Computed values

Crystal	Space group	Theory	Remark	Average electron effective mass [m_0]
H2AlCl5	P1	r²SCAN+D3(BJ)	-	0.50
In2ZrBr6	P-3m1	r²SCAN+rVV10	-	0.82
Sc3In2AlN6	Amm2	r²SCAN	-	0.37
K3VO4	Imm2	PBEsol	-	0.69
Ag2HgSiSTe3	Cm	TM	-	0.22
AuAlS2	C2/c	PBEsol	-	0.24
Cd5S2SeTe2	R3m	rMS-RPBEl	-	0.08
Mg2CdI6	C2/m	r²SCAN+D3(BJ)	-	0.78
Al2Ga3N4P	Imm2	r²SCAN	-	0.23
Mg2YBiO6	R3	vdW-DF3-opt2	-	0.47
Zr3Se4TeS	Cm	r²SCAN+rVV10	doubtful	0.52
Cs4H3Br	Pmmm	PBEsol	doubtful	0.60